Relaxed structures from a DFT study of these cases:
- an N dangling bond (backed by three Al) with added F near the interface of Al2O3 on Al0.25Ga0.75N(0001)
- an N dangling bond (backed by three Al) near the interface of Al2O3 on Al0.25Ga0.75N(0001)

They can include metastable forms and reference structures, such as a clean host or a free molecule. Learned potentials proposed many of the starting structures, and made any amorphous part.

A periodic cell (Al71FGa56H3N75O79, charge +1, net moment 1 μB), relaxed in r2SCAN:
285
Lattice="11.4785 0 0 -0.4415 11.47 0 -0.3357 -0.4538 23.5157" pbc="T T T"
N 3.494 0.895 0.012
N 5.582 3.183 0.032
N 2.531 4.004 0.119
N 10.958 4.808 0.127
N 7.843 5.493 0.072
N 0.803 10.102 0.065
N 0.352 1.69 0.199
N 8.725 2.406 0.152
N 4.705 6.301 0.209
N 6.919 8.595 0.174
N 3.946 9.34 0.245
N 1.733 7.091 0.279
N 10.038 7.854 0.321
N 9.108 10.932 0.329
N 6.539 0.196 0.478
Ga 2.175 2.187 0.725
Ga 7.353 3.725 0.695
Al 5.14 1.498 0.762
Ga 10.479 3.022 0.754
Ga 4.322 4.475 0.766
Ga 1.227 5.265 0.811
Ga 9.57 6.01 0.81
Ga 6.54 6.763 0.778
Al 3.48 7.583 0.847
Ga 2.564 10.634 0.762
Ga 10.958 11.345 0.808
Al 8.332 0.746 0.928
Ga 0.351 8.362 0.851
Ga 8.663 9.098 0.897
Al 5.658 9.804 0.865
N 5.164 1.408 2.695
N 2.151 2.177 2.702
N 10.515 2.98 2.71
N 7.397 3.732 2.696
N 4.316 4.498 2.727
N 6.522 6.809 2.736
N 3.397 7.574 2.735
N 5.662 9.908 2.748
N 2.552 10.68 2.724
N 8.252 0.697 2.795
N 1.243 5.314 2.763
N 9.611 6.023 2.767
N 0.392 8.316 2.794
N 8.723 9.101 2.816
N 10.948 11.38 2.753
Al 3.436 0.941 3.348
Ga 5.639 3.209 3.334
Ga 2.548 3.984 3.344
Al 6.505 0.198 3.357
Ga 0.363 1.707 3.357
Ga 8.739 2.494 3.373
Ga 10.952 4.758 3.38
Ga 7.831 5.512 3.358
Ga 4.751 6.295 3.35
Al 1.682 7.056 3.376
Ga 10.068 7.816 3.381
Ga 6.954 8.588 3.408
Ga 3.866 9.377 3.352
Ga 0.808 10.124 3.397
Ga 9.171 10.895 3.407
N 6.523 0.188 5.254
N 3.405 0.905 5.264
N 0.313 1.73 5.319
N 8.786 2.488 5.331
N 5.647 3.223 5.292
N 2.545 3.984 5.298
N 10.93 4.714 5.343
N 7.811 5.553 5.316
N 4.796 6.324 5.309
N 1.667 7.046 5.275
N 10.035 7.849 5.335
N 3.842 9.398 5.304
N 0.827 10.136 5.346
N 6.99 8.572 5.361
N 9.175 10.846 5.36
Ga 8.289 0.69 5.931
Ga 5.175 1.438 5.908
Ga 2.099 2.201 5.945
Ga 7.417 3.745 5.924
Ga 4.32 4.518 5.889
Ga 1.225 5.265 5.945
Ga 9.608 6.035 5.915
Al 6.53 6.815 5.908
Ga 3.431 7.59 5.913
Ga 0.348 8.336 5.935
Al 8.736 9.093 5.935
Ga 5.635 9.876 5.919
Al 2.552 10.64 5.928
Ga -0.086 -0.074 5.965
Al 10.509 2.968 5.953
N 4.273 4.505 7.831
N 6.536 6.817 7.798
N 8.757 9.107 7.836
N 2.569 10.614 7.831
N -0.056 -0.043 7.929
N 8.291 0.715 7.9
N 5.165 1.451 7.864
N 2.062 2.235 7.926
N 10.502 2.912 7.87
N 7.443 3.708 7.884
N 1.257 5.235 7.924
N 9.623 6.022 7.86
N 3.439 7.633 7.869
N 0.351 8.325 7.887
N 5.59 9.886 7.872
Ga 5.627 3.246 8.436
Ga 4.761 6.306 8.412
Ga 6.965 8.624 8.44
Ga 6.508 0.2 8.503
Ga 3.397 0.929 8.51
Al 0.338 1.696 8.542
Al 8.754 2.458 8.465
Al 2.576 3.978 8.473
Ga 10.914 4.733 8.497
Ga 7.847 5.537 8.46
Ga 1.685 7.063 8.497
Ga 10.063 7.799 8.503
Al 3.86 9.386 8.471
Ga 0.811 10.102 8.536
Ga 9.198 10.891 8.501
N 4.772 6.283 10.335
N 8.78 2.479 10.371
N 5.601 3.279 10.376
N 2.657 3.988 10.385
N 7.821 5.55 10.412
N 6.942 8.704 10.377
N 3.862 9.423 10.37
N 6.469 0.213 10.49
N 3.371 0.895 10.485
N 0.31 1.689 10.497
N 10.885 4.71 10.471
N 1.7 7.041 10.474
N 10.067 7.764 10.454
N 0.851 10.053 10.508
N 9.22 10.888 10.471
Ga 7.396 3.739 10.891
Ga 1.244 5.214 10.876
Ga 5.122 1.524 11.026
Al 10.478 2.948 11.03
Al 4.38 4.57 10.986
Ga 6.506 6.87 10.952
Ga 3.499 7.604 10.966
Ga 8.75 9.101 11
Al 5.6 9.906 10.993
Ga 8.287 0.687 11.059
Ga 2.093 2.241 11.061
Ga 0.345 8.261 11.134
Al 2.557 10.603 11.105
Ga -0.048 -0.173 11.19
Ga 9.549 6.014 11.171
O 7.33 3.406 12.738
O 1.188 5.015 12.708
O 6.606 7.332 12.723
O 5.353 9.905 12.735
O 4.754 2.014 12.849
O 4.726 4.753 12.757
O 3.878 7.487 12.771
O 9.068 8.952 12.824
O 10.425 3.023 12.857
O 2.587 10.772 12.907
O 1.889 2.442 12.986
O 9.009 6.083 13.016
O 0.239 7.881 13.041
O -0.268 10.747 13.009
H 8.545 0.677 13.367
Al 5.693 3.381 13.629
Al 8.162 7.63 13.553
Al 8.783 2.984 13.683
Al 0.544 3.6 13.66
Al 5.333 8.281 13.692
Al 3.99 6.043 13.791
Al 0.851 6.386 13.78
Al 4.161 10.705 13.825
Al 10.582 9.16 13.946
Al 3.332 2.154 13.982
Al 1.162 11.134 14.183
O 8.722 1.162 14.251
O -0.349 5.351 14.584
O 2.415 6.167 14.652
O 6.969 8.561 14.748
O 5.5 0.389 14.815
Al 9.353 5.71 14.818
O 4.21 3.488 14.86
O 5.114 6.764 14.904
O 4.245 9.287 14.863
O 3.083 0.685 14.997
O 9.607 7.602 14.981
O 0.485 0.794 15.059
O 6.789 2.844 15.066
O 9.058 3.933 15.074
O 0.743 9.635 15.114
O 9.469 10.187 15.099
Al 10.255 0.408 15.172
O 0.884 3.368 15.387
Al 6.945 1.071 15.473
O 7.525 5.833 15.516
Al 7.996 9.553 15.838
Al 6.511 7.226 16.003
Al 7.507 4.132 16.197
Al -0.105 4.747 16.326
O 7.283 11.078 16.344
Al 4.433 0.743 16.375
Al 2.352 6.353 16.422
Al 0.539 1.953 16.52
O 10.182 1.418 16.568
Al 4.331 3.854 16.602
Al 4.023 9.015 16.554
O 2.507 8.1 16.721
O 9.747 5.695 16.796
Al 0.987 9.112 16.774
O 0.731 6.16 16.865
Al 9.647 7.478 16.915
O 7.981 8.18 16.969
O 6.089 1.313 17.061
O 3.771 2.269 17.15
O 5.93 4.391 17.213
O 5.31 7.937 17.206
O 3.255 5.11 17.28
O 10.796 8.792 17.286
O 3.927 10.644 17.29
O -0.209 3.408 17.53
O 8.484 3.716 17.67
Al 7.145 0.279 17.936
O 1.427 1.28 17.931
Al 9.6 2.392 17.915
O 1.559 9.806 18.361
O 8.495 1.095 18.594
Al 9.079 5.254 18.564
O 9.713 7.112 18.846
Al 3.316 2.263 18.863
Al 5.051 7.565 18.928
Al 5.897 4.547 19.05
Al 10.271 9.217 18.966
Al 1.502 -0.075 19.078
O 8.663 10.02 19.138
O 5.893 10.671 19.072
O 2.098 3.578 19.204
Al 2.914 5.217 19.244
O 3.725 8.707 19.234
Al 4.054 10.553 19.209
O -0.652 10.925 19.178
Al 0.268 3.359 19.325
O 4.638 5.903 19.279
O 1.679 6.556 19.347
O 3.374 0.539 19.435
O 10.543 2.054 19.438
O 4.787 3.207 19.524
O 10.652 4.848 19.468
Al 1.932 8.36 19.523
Al 9.826 0.39 19.554
O 7.527 5.12 19.57
Al -0.186 6.573 19.684
Al 7.114 9.555 19.69
O 6.488 7.967 19.778
O 0.106 8.422 19.931
O 1.563 -0.334 21.012
O 6.771 2.177 21.123
O 3.903 10.504 21.128
O 0.536 3.517 21.212
O 3.029 5.04 21.171
O 9.268 0.526 21.273
O 2.023 8.57 21.346
O 3.404 2.207 21.407
Al 5.232 2.884 21.427
O 5.773 4.712 21.425
O 7.31 9.584 21.445
Al 3.165 0.378 21.54
O 8.965 3.781 21.48
Al 7.586 5.022 21.507
O 10.819 6.292 21.45
O 8.023 6.815 21.601
O 4.809 7.562 21.586
O 10.03 9.207 21.616
Al 0.463 9.526 21.627
Al 10.604 4.476 21.732
Al 6.626 7.959 21.734
Al 8.343 2.057 21.766
Al 2.229 3.554 21.751
Al 4.446 5.824 21.858
Al 3.65 8.917 21.892
Al 9.623 7.463 22.006
Al 8.738 10.397 22.025
F 6.347 -0.055 22.522
H 0.013 1.214 22.693
H 1.361 6.66 22.773

A periodic cell (Al71FGa56H3N75O79, charge +2), relaxed in r2SCAN:
285
Lattice="11.4785 0 0 -0.4415 11.47 0 -0.3357 -0.4538 23.5157" pbc="T T T"
N 3.506 0.899 0.023
N 2.537 4.005 0.127
N 10.946 4.803 0.112
N 7.837 5.492 0.103
N 0.803 10.102 0.064
N 0.358 1.69 0.201
N 8.718 2.404 0.171
N 4.701 6.298 0.223
N 6.92 8.585 0.183
N 3.946 9.339 0.242
N 1.728 7.089 0.276
N 10.032 7.854 0.319
N 9.109 10.931 0.336
N 5.606 3.174 0.396
N 6.542 0.172 0.509
Ga 2.18 2.184 0.733
Ga 10.486 3.018 0.75
Ga 7.397 3.733 0.748
Al 5.132 1.434 0.84
Ga 4.295 4.5 0.809
Ga 1.214 5.265 0.801
Ga 9.575 6.016 0.807
Ga 6.536 6.764 0.789
Al 3.471 7.59 0.846
Ga 0.347 8.363 0.845
Ga 2.561 10.629 0.758
Ga 10.96 11.343 0.808
Al 8.332 0.736 0.943
Ga 8.663 9.098 0.9
Al 5.656 9.787 0.874
N 2.152 2.174 2.709
N 10.516 2.977 2.71
N 3.393 7.572 2.735
N 2.549 10.675 2.724
N 8.254 0.692 2.809
N 5.16 1.383 2.759
N 7.406 3.734 2.758
N 4.306 4.502 2.776
N 1.236 5.311 2.757
N 9.611 6.024 2.769
N 6.519 6.807 2.752
N 0.389 8.313 2.79
N 8.724 9.098 2.821
N 5.661 9.898 2.757
N 10.949 11.378 2.753
Ga 5.631 3.197 3.348
Al 6.512 0.178 3.38
Al 3.42 0.928 3.372
Ga 0.363 1.701 3.36
Ga 8.756 2.478 3.391
Ga 2.526 3.979 3.358
Ga 10.949 4.756 3.383
Ga 7.839 5.527 3.375
Ga 4.744 6.307 3.367
Al 1.676 7.053 3.374
Ga 10.071 7.817 3.383
Ga 6.956 8.589 3.415
Ga 3.861 9.375 3.357
Ga 0.806 10.118 3.397
Ga 9.177 10.889 3.411
N 6.525 0.179 5.27
N 3.4 0.898 5.277
N 0.312 1.726 5.318
N 8.787 2.482 5.343
N 5.647 3.22 5.305
N 2.543 3.98 5.307
N 10.929 4.711 5.344
N 7.815 5.549 5.328
N 4.794 6.32 5.319
N 1.663 7.04 5.272
N 10.035 7.842 5.337
N 3.84 9.392 5.306
N 0.827 10.129 5.344
N 6.991 8.567 5.365
N 9.178 10.84 5.36
Ga 8.292 0.679 5.937
Ga 5.173 1.429 5.914
Ga 7.418 3.739 5.934
Ga 4.316 4.513 5.9
Ga 9.614 6.033 5.928
Al 6.529 6.815 5.915
Ga 3.422 7.588 5.919
Ga 0.348 8.332 5.939
Al 8.737 9.089 5.937
Ga 5.631 9.866 5.926
Al 2.548 10.632 5.937
Ga -0.083 -0.078 5.967
Ga 2.095 2.195 5.959
Al 10.514 2.965 5.961
Ga 1.222 5.264 5.957
N 4.275 4.497 7.835
N 6.539 6.807 7.8
N 8.759 9.097 7.836
N 2.571 10.606 7.831
N -0.051 -0.051 7.925
N 8.294 0.704 7.895
N 5.167 1.445 7.862
N 2.063 2.229 7.928
N 10.506 2.906 7.869
N 7.448 3.7 7.883
N 1.257 5.228 7.926
N 9.624 6.014 7.868
N 3.437 7.623 7.865
N 0.353 8.316 7.885
N 5.592 9.874 7.872
Ga 5.632 3.237 8.443
Ga 4.76 6.302 8.415
Ga 6.968 8.615 8.448
Ga 6.508 0.192 8.5
Ga 3.398 0.921 8.516
Al 8.76 2.449 8.466
Al 2.577 3.97 8.483
Ga 10.916 4.723 8.513
Ga 7.847 5.527 8.475
Ga 1.684 7.054 8.509
Ga 10.068 7.795 8.512
Al 3.858 9.376 8.475
Ga 0.814 10.094 8.542
Ga 9.205 10.884 8.499
Al 0.34 1.689 8.552
N 4.775 6.281 10.328
N 8.786 2.454 10.357
N 5.613 3.269 10.371
N 2.662 3.979 10.388
N 7.823 5.535 10.417
N 6.947 8.693 10.377
N 3.862 9.412 10.364
N 6.471 0.205 10.468
N 3.374 0.888 10.479
N 0.312 1.678 10.494
N 10.886 4.696 10.478
N 1.701 7.03 10.476
N 10.072 7.758 10.454
N 0.855 10.042 10.5
N 9.226 10.878 10.452
Ga 7.412 3.716 10.912
Ga 1.247 5.201 10.891
Ga 8.285 0.677 11.04
Ga 5.126 1.516 11.027
Al 10.475 2.929 11.047
Al 4.392 4.563 10.98
Ga 6.507 6.856 10.963
Ga 3.5 7.598 10.976
Ga 8.752 9.1 11.008
Al 5.598 9.901 10.992
Ga 2.093 2.229 11.069
Al 2.559 10.595 11.107
Ga -0.046 -0.183 11.194
Ga 9.552 6.008 11.177
Ga 0.35 8.257 11.15
H 8.342 0.606 12.595
O 7.355 3.353 12.736
O 4.776 4.774 12.727
O 1.188 4.997 12.717
O 6.603 7.344 12.721
O 5.338 9.906 12.726
O 4.745 2.024 12.837
O 3.878 7.471 12.774
O 9.073 8.953 12.822
O 10.422 2.981 12.866
O 2.587 10.77 12.893
O 1.874 2.426 12.983
O 9.018 6.109 12.997
O 0.246 7.877 13.04
O -0.248 10.728 12.99
Al 5.705 3.39 13.606
Al 8.158 7.639 13.561
Al 8.781 2.863 13.736
Al 0.526 3.578 13.666
Al 5.321 8.292 13.694
Al 4.002 6.021 13.796
Al 0.858 6.381 13.779
Al 4.16 10.736 13.823
Al 3.326 2.168 13.971
Al 10.582 9.177 13.958
Al 1.148 11.15 14.178
O 8.695 1.264 14.558
O -0.343 5.351 14.586
O 2.42 6.174 14.654
O 6.97 8.568 14.746
O 5.564 0.396 14.797
O 4.147 3.567 14.794
Al 9.361 5.711 14.78
O 5.113 6.771 14.909
O 4.237 9.306 14.856
O 3.117 0.671 14.96
O 9.053 3.952 15.045
O 9.631 7.607 14.976
O 0.446 0.797 15.059
O 6.705 2.911 15.065
O 0.752 9.648 15.116
O 9.478 10.189 15.112
Al 10.172 0.439 15.233
Al 7.055 1.089 15.422
O 0.866 3.357 15.4
O 7.554 5.872 15.466
Al 8.002 9.55 15.841
Al 6.519 7.234 15.993
Al 7.522 4.157 16.132
Al 4.529 0.745 16.319
Al -0.109 4.747 16.326
Al 2.353 6.363 16.419
O 7.279 11.029 16.402
Al 0.527 1.939 16.528
Al 4.343 3.883 16.53
Al 4.028 9.037 16.545
O 10.28 1.303 16.75
O 2.514 8.11 16.74
O 9.751 5.696 16.806
Al 0.994 9.129 16.772
O 0.738 6.151 16.878
Al 9.66 7.481 16.896
O 6.145 1.346 17.027
O 3.797 2.273 17.028
O 7.994 8.166 16.968
O 5.931 4.492 17.114
O 5.318 7.962 17.201
O 3.257 5.106 17.274
O 10.811 8.791 17.298
O 3.945 10.672 17.288
O -0.217 3.416 17.548
O 8.469 3.721 17.65
Al 7.152 0.291 17.928
Al 9.589 2.397 17.942
O 1.512 1.324 17.966
O 1.57 9.829 18.368
Al 9.075 5.263 18.542
Al 3.113 2.199 18.633
O 8.463 1.13 18.655
Al 5.89 4.628 18.896
O 9.717 7.114 18.858
Al 5.056 7.601 18.916
Al 10.273 9.228 18.963
Al 1.509 -0.08 19.118
O 5.894 10.703 19.091
O 2.083 3.584 19.193
Al 2.925 5.216 19.213
O 3.731 8.73 19.248
O 8.673 10.037 19.171
Al 4.061 10.58 19.199
O -0.642 10.943 19.195
O 4.769 3.269 19.34
Al 0.252 3.377 19.337
O 4.645 5.937 19.261
O 1.681 6.557 19.353
O 3.389 0.587 19.459
O 10.546 2.066 19.473
O 10.623 4.844 19.511
O 7.495 5.125 19.548
Al 1.939 8.364 19.518
Al 9.821 0.401 19.561
Al -0.186 6.584 19.688
Al 7.111 9.583 19.701
O 6.487 7.99 19.787
O 0.111 8.438 19.937
O 1.587 -0.313 21.031
Al 5.18 2.929 21.046
O 3.916 10.516 21.13
O 6.685 2.146 21.212
O 0.552 3.529 21.224
O 3.044 5.037 21.15
O 9.245 0.535 21.288
O 2.028 8.577 21.347
Al 3.21 0.402 21.539
O 3.513 2.258 21.468
O 8.923 3.769 21.478
O 5.744 4.663 21.453
Al 7.557 5.011 21.472
O 10.817 6.3 21.458
O 7.303 9.587 21.463
O 8.005 6.793 21.609
O 4.811 7.551 21.6
O 10.028 9.208 21.627
Al 0.469 9.53 21.622
Al 10.586 4.477 21.698
Al 6.621 7.96 21.729
Al 8.306 2.047 21.778
Al 2.249 3.566 21.754
Al 4.442 5.817 21.866
Al 3.656 8.923 21.881
Al 9.613 7.463 22
Al 8.737 10.398 22.028
F 6.321 -0.058 22.558
H 0.023 1.215 22.694
H 1.353 6.664 22.77

A periodic cell (Al71FGa56H3N75O79, charge -1, net moment 1 μB), relaxed in r2SCAN:
285
Lattice="11.4785 0 0 -0.4415 11.47 0 -0.3357 -0.4538 23.5157" pbc="T T T"
N 3.461 0.893 0.021
N 5.572 3.175 0.042
N 2.518 4.005 0.137
N 7.822 5.489 0.089
N 0.794 10.101 0.077
N 0.333 1.693 0.219
N 8.74 2.465 0.227
N 10.955 4.817 0.151
N 4.687 6.294 0.223
N 6.903 8.583 0.179
N 1.716 7.088 0.29
N 10.021 7.848 0.321
N 3.921 9.316 0.262
N 9.119 10.905 0.368
N 6.426 0.139 0.675
Ga 2.151 2.182 0.728
Ga 7.345 3.725 0.712
Al 8.231 0.722 0.791
Al 5.121 1.477 0.752
Ga 10.469 3.033 0.782
Ga 4.314 4.462 0.774
Ga 1.215 5.266 0.825
Ga 9.551 6.01 0.809
Ga 6.528 6.757 0.784
Ga 0.329 8.362 0.849
Ga 2.552 10.626 0.767
Ga 10.934 11.339 0.814
Al 3.46 7.573 0.859
Ga 8.651 9.098 0.897
Al 5.633 9.785 0.891
N 5.131 1.415 2.712
N 2.134 2.172 2.712
N 10.512 2.981 2.738
N 7.377 3.729 2.717
N 4.299 4.493 2.738
N 6.506 6.793 2.748
N 3.376 7.558 2.748
N 2.538 10.67 2.735
N 8.24 0.69 2.752
N 1.229 5.308 2.779
N 9.596 6.017 2.775
N 0.377 8.308 2.799
N 8.706 9.087 2.825
N 5.635 9.857 2.787
N 10.941 11.375 2.767
Al 6.496 0.183 3.298
Ga 8.722 2.466 3.344
Ga 5.623 3.202 3.34
Al 3.416 0.933 3.353
Ga 0.348 1.7 3.364
Ga 2.533 3.975 3.35
Ga 10.935 4.754 3.391
Ga 7.819 5.501 3.365
Ga 4.736 6.285 3.357
Al 1.663 7.048 3.385
Ga 10.051 7.81 3.384
Ga 6.944 8.567 3.42
Ga 3.844 9.36 3.365
Ga 0.791 10.117 3.4
Ga 9.142 10.9 3.375
N 6.509 0.178 5.227
N 3.387 0.895 5.27
N 0.302 1.722 5.328
N 8.773 2.477 5.32
N 5.632 3.217 5.299
N 2.532 3.976 5.308
N 7.8 5.546 5.325
N 4.783 6.315 5.321
N 1.652 7.036 5.285
N 10.023 7.839 5.342
N 3.822 9.386 5.317
N 9.16 10.837 5.346
N 10.916 4.709 5.356
N 6.98 8.557 5.373
N 0.813 10.125 5.352
Ga 8.272 0.679 5.913
Ga 5.168 1.424 5.896
Al 10.491 2.958 5.949
Ga 7.408 3.731 5.919
Ga 4.308 4.507 5.898
Ga 9.594 6.028 5.925
Al 6.519 6.804 5.918
Ga 3.417 7.58 5.922
Ga 0.334 8.327 5.94
Al 8.725 9.088 5.931
Ga 5.624 9.872 5.907
Al 2.536 10.631 5.933
Ga 11.373 -0.083 5.958
Ga 2.085 2.191 5.952
Ga 1.211 5.255 5.955
N 4.263 4.495 7.84
N 6.526 6.806 7.807
N 8.746 9.098 7.831
N 2.558 10.606 7.834
N -0.066 -0.052 7.923
N 8.278 0.705 7.883
N 5.154 1.443 7.854
N 2.052 2.227 7.932
N 10.492 2.903 7.865
N 7.433 3.699 7.878
N 1.245 5.224 7.935
N 9.609 6.012 7.871
N 3.426 7.622 7.877
N 0.34 8.314 7.892
N 5.578 9.876 7.862
Ga 5.623 3.232 8.439
Ga 4.751 6.298 8.419
Ga 6.954 8.62 8.441
Ga 6.497 0.191 8.499
Ga 3.391 0.921 8.511
Al 0.324 1.687 8.543
Al 8.742 2.445 8.463
Al 2.567 3.968 8.483
Ga 10.899 4.718 8.507
Ga 7.833 5.522 8.473
Ga 1.672 7.053 8.509
Ga 10.049 7.793 8.509
Al 3.851 9.378 8.471
Ga 0.798 10.094 8.537
Ga 9.186 10.885 8.499
N 4.763 6.277 10.339
N 8.774 2.464 10.35
N 5.601 3.267 10.378
N 2.652 3.977 10.392
N 7.806 5.534 10.423
N 6.931 8.7 10.378
N 3.853 9.414 10.367
N 9.21 10.883 10.448
N 6.458 0.205 10.463
N 3.366 0.887 10.483
N 0.301 1.679 10.495
N 10.871 4.695 10.481
N 1.689 7.029 10.483
N 10.056 7.758 10.457
N 0.845 10.043 10.502
Ga 7.402 3.711 10.921
Ga 1.233 5.199 10.885
Ga 5.122 1.51 11.03
Al 10.456 2.927 11.045
Al 4.383 4.559 10.987
Ga 6.498 6.866 10.963
Ga 3.491 7.599 10.973
Ga 8.741 9.107 11.003
Al 5.589 9.911 10.997
Ga 8.275 0.682 11.066
Ga 2.083 2.226 11.066
Ga 0.334 8.255 11.145
Al 2.549 10.595 11.109
Ga -0.065 -0.187 11.187
Ga 9.535 6.008 11.177
H 8.306 0.686 12.601
O 4.753 4.758 12.746
O 1.173 4.988 12.712
O 6.596 7.352 12.726
O 5.326 9.926 12.736
O 7.338 3.353 12.754
O 3.879 7.486 12.773
O 9.067 8.957 12.823
O 4.741 2.006 12.855
O 10.412 2.967 12.869
O 2.582 10.771 12.9
O 1.879 2.419 12.985
O 8.999 6.105 13.006
O 0.233 7.867 13.044
O -0.249 10.72 12.989
Al 5.697 3.373 13.634
Al 8.156 7.644 13.56
Al 8.767 2.839 13.747
Al 0.519 3.566 13.663
Al 5.319 8.31 13.699
Al 4.003 6.035 13.79
Al 0.843 6.367 13.781
Al 4.155 10.766 13.851
Al 3.322 2.161 13.991
Al 10.576 9.179 13.952
Al 1.149 11.138 14.178
O 8.707 1.272 14.623
O -0.362 5.332 14.575
O 2.419 6.167 14.633
O 5.581 0.396 14.84
O 4.152 3.537 14.833
Al 9.336 5.698 14.797
O 6.969 8.568 14.755
O 5.107 6.779 14.91
O 4.241 9.319 14.867
O 3.141 0.656 14.972
O 9.024 3.948 15.042
O 9.602 7.6 14.98
O 0.468 0.797 15.056
O 6.691 2.899 15.098
O 0.756 9.633 15.111
O 9.49 10.19 15.117
Al 10.192 0.443 15.255
O 0.892 3.355 15.386
Al 7.076 1.078 15.468
O 7.522 5.848 15.514
Al 8.02 9.539 15.848
Al 6.513 7.234 16.008
Al 7.503 4.135 16.181
Al -0.1 4.753 16.319
Al 4.559 0.749 16.378
Al 2.371 6.357 16.402
O 7.301 11.007 16.424
Al 0.577 1.94 16.55
Al 4.358 3.868 16.578
Al 4.037 9.043 16.559
O 2.534 8.101 16.717
O 10.331 1.299 16.763
O 9.754 5.687 16.794
O 0.741 6.183 16.818
Al 1 9.094 16.765
Al 9.653 7.464 16.916
O 7.986 8.157 16.974
O 6.191 1.321 17.079
O 3.843 2.264 17.111
O 5.935 4.425 17.223
O 5.308 7.948 17.206
O 3.255 5.104 17.263
O 10.815 8.771 17.282
O 3.979 10.663 17.314
O -0.176 3.428 17.529
O 8.504 3.7 17.649
Al 9.63 2.391 17.946
Al 7.211 0.263 17.971
O 1.562 1.316 17.96
O 1.579 9.794 18.347
Al 9.072 5.244 18.558
O 8.526 1.113 18.667
Al 3.247 2.232 18.781
O 9.709 7.111 18.844
Al 5.039 7.564 18.921
Al 10.296 9.235 18.951
Al 1.554 -0.087 19.084
Al 5.88 4.54 19.054
O 8.697 10.022 19.112
O 5.946 10.647 19.105
O -0.599 10.933 19.126
O 2.091 3.594 19.193
Al 2.916 5.213 19.244
Al 4.12 10.565 19.245
Al 0.275 3.407 19.336
O 4.619 5.908 19.27
O 1.675 6.563 19.344
O 3.739 8.73 19.265
O 10.617 2.074 19.434
O 3.419 0.53 19.466
O 4.732 3.219 19.509
O 10.645 4.864 19.46
Al 1.937 8.369 19.535
Al 9.912 0.416 19.563
O 7.523 5.088 19.563
Al -0.201 6.584 19.701
O 6.495 7.909 19.749
Al 7.168 9.481 19.654
O 0.107 8.431 19.938
O 1.583 -0.338 21.005
O 6.773 2.297 21.104
O 0.538 3.564 21.222
O 3.016 5.048 21.18
O 3.972 10.534 21.198
O 9.502 0.565 21.283
O 3.39 2.216 21.438
Al 5.2 2.907 21.4
O 5.748 4.733 21.419
O 2.028 8.6 21.351
O 7.368 9.469 21.399
O 8.97 3.744 21.504
Al 7.585 4.954 21.503
O 10.799 6.301 21.458
Al 3.174 0.385 21.553
O 8.019 6.761 21.607
O 4.802 7.563 21.589
O 10.011 9.24 21.63
Al 0.432 9.539 21.636
Al 6.628 7.908 21.727
Al 8.29 1.924 21.828
Al 2.22 3.563 21.77
Al 10.579 4.473 21.759
Al 4.429 5.832 21.872
Al 3.657 8.929 21.912
Al 9.596 7.49 22
Al 8.636 10.482 22.052
F 7.463 0.173 22.375
H -0.04 1.213 22.713
H 1.343 6.651 22.784
